1. Si3N4 on polar-face GaN, model's only N atom bonded to two Si in the amorphous Si3N4 in a stack: PBEsol on HSE06 geometries (remark: atoms' shifts narrowly missed their lab check; one small model of the interface; includes this model's interface dipole) initial-state N 1s binding-energy shift (relative to the mean line inside the GaN) -1.55 eV